Computed values

Compound  Space group  System  Functional  Remark  Result
Ni2Si  Pnma  free-standing 0.18 nm thick (010) film, 1 atomic layer  RPBE on rescaled r2SCAN geometries  -  maximum magnetic moment per atomic site 0.53 Bohr magnetons; algebraically smallest magnetic moment on any atom (largest moment defined as positive) -0.01 Bohr magnetons; Σμ_i over all atoms in the 6-atom cell 1.10 Bohr magnetons
CoAl  Pm$\bar{3}$m  freestanding NW (wire axis ∥ [100], D = 1.74 nm), 60 atoms/cell, cell formula Al$_{30}$Co$_{30}$  r2SCAN on rescaled PBEsol geometries  -  maximum magnetic moment per atomic site 1.79 Bohr magnetons; algebraically smallest magnetic moment on any atom (largest moment defined as positive) -1.79 Bohr magnetons; Σμ_i over all atoms in the 60-atom cell 0.01 Bohr magnetons
Co  P6$_3$/mmc  cleavage along a (0001) plane doped with Se at Co sites, Se areal density 4.78 nm⁻², i.e. 1 per 4 in-plane primitive cells, uncharged cell, interlayer spacing 1.98 Å at the cut  GGA-PBEsol  -  maximum atomic moment m$_{max}$ at a rigid cleavage opening of 0.25 Å 1.67 Bohr magnetons; maximum atomic moment m$_{max}$ at a rigid cleavage opening of 0.45 Å 1.70 Bohr magnetons; maximum atomic moment m$_{max}$ at a rigid cleavage opening of 0.51 Å 1.71 Bohr magnetons; maximum atomic moment m$_{max}$ at a rigid cleavage opening of 0.65 Å 1.72 Bohr magnetons; maximum atomic moment m$_{max}$ at a rigid cleavage opening of 0.9 Å 1.74 Bohr magnetons; maximum atomic moment m$_{max}$ at a rigid cleavage opening of 1.4 Å 1.76 Bohr magnetons
Nb  Im$\bar{3}$m  freestanding NW (wire axis ∥ [111], D = 0.49 nm), 3 atoms/cell  r²SCAN  magnetic here, unlike the bulk, perhaps spuriously; functionals differ widely on its moments; another spin state competes  maximum magnetic moment per atomic site 0.11 Bohr magnetons; algebraically smallest magnetic moment on any atom (largest moment defined as positive) -0.10 Bohr magnetons; Σμ_i over all atoms in the 3-atom cell 0.09 Bohr magnetons
TaN  P$\bar{6}$m2  free-standing (11$\bar{2}$0) slab, 1.76 nm thick,, 12-atomic-layer-thick film  RPBE on rescaled r2SCAN geometries  -  maximum magnetic moment per atomic site 0.35 Bohr magnetons; algebraically smallest magnetic moment on any atom (largest moment defined as positive) 0.00 Bohr magnetons; Σμ_i over all atoms in the 24-atom cell 0.90 Bohr magnetons
Ru  P6$_3$/mmc  free-standing (10$\bar{1}$0) slab, 1.17 nm thick,, atomic layers: 10, termination: Ru (both surfaces), as-cut outer layer spacing: 0.78 Å  PBEsol on rescaled r2SCAN geometries  functionals differ widely on its moments  maximum magnetic moment per atomic site 0.17 Bohr magnetons; algebraically smallest magnetic moment on any atom (largest moment defined as positive) 0.01 Bohr magnetons; Σμ_i over all atoms in the 10-atom cell 0.46 Bohr magnetons
Al$_3$Sc  Pm$\bar{3}$m  freestanding NW (wire axis ∥ [111], D = 0.46 nm), 7 atoms/cell, cell formula Al$_5$Sc$_2$  r²SCAN  partly reconstructed from the ideal cut; magnetic here, unlike the bulk, perhaps spuriously; its moments gain little, and may vanish with more k-points; a lower magnetic state may have been missed  maximum magnetic moment per atomic site 0.10 Bohr magnetons; algebraically smallest magnetic moment on any atom (largest moment defined as positive) 0.00 Bohr magnetons; Σμ_i over all atoms in the 7-atom cell 0.13 Bohr magnetons
TiN  Fm-3m  free-standing 0.79 nm diameter [111] nanowire, 38 atoms per repeat, as Ti19N19  PBEsol on rescaled r2SCAN geometries  -  maximum magnetic moment per atomic site 0.34 Bohr magnetons; algebraically smallest magnetic moment on any atom (largest moment defined as positive) -0.01 Bohr magnetons; Σμ_i over all atoms in the 38-atom cell 3.96 Bohr magnetons
CoSi$_2$  Fm$\bar{3}$m  freestanding NW (wire axis ∥ [100], D = 0.6 nm), 12 atoms/cell, cell formula Co$_4$Si$_8$  r²SCAN  partly reconstructed from the ideal cut; magnetic here, unlike the bulk, perhaps spuriously  maximum magnetic moment per atomic site 1.08 Bohr magnetons; algebraically smallest magnetic moment on any atom (largest moment defined as positive) -0.03 Bohr magnetons; Σμ_i over all atoms in the 12-atom cell 1.81 Bohr magnetons
TiAl$_3$  I4/mmm  decohesion between adjacent (110) planes, D022 structure, cut between atomic planes 1.35 Å apart, with Al outermost on one side and Ti and Al on the other  r²SCAN  r2SCAN probably overstates the clean faces' magnetism  maximum atomic moment m$_{max}$ at a rigid cleavage opening of 1.9 Å 0.66 Bohr magnetons; maximum atomic moment m$_{max}$ at a rigid cleavage opening of 2.6 Å 0.77 Bohr magnetons; maximum atomic moment m$_{max}$ at a rigid cleavage opening of 3.6 Å 0.82 Bohr magnetons; maximum local magnetic moment at large rigid separation 0.84 Bohr magnetons
Rh  Fm-3m  free-standing 1.1 nm thick (111) film, 5 atomic layers  RPBE on rescaled r2SCAN geometries  functionals differ widely on its moments  maximum magnetic moment per atomic site 0.00 Bohr magnetons
NiSi  Pnma  freestanding NW (wire axis ∥ [100], D = 0.64 nm), 14 atoms/cell, cell formula Ni$_7$Si$_7$  r²SCAN  partly reconstructed from the ideal cut; magnetic here, unlike the bulk, perhaps spuriously; functionals differ widely on its moments; another spin state competes  maximum magnetic moment per atomic site 0.14 Bohr magnetons; algebraically smallest magnetic moment on any atom (largest moment defined as positive) 0.00 Bohr magnetons; Σμ_i over all atoms in the 14-atom cell 0.56 Bohr magnetons